- YSc2InAlN5(010) surface (Imm2, #44), film 9.2 angstroms in thickness: GGA-PBEsol E_vac − E_VBM 3.89 eV
- Ni2In3(0001) surface (P-3m1, #164), film 15.9 angstroms in thickness: WC computed band gap 0.00 eV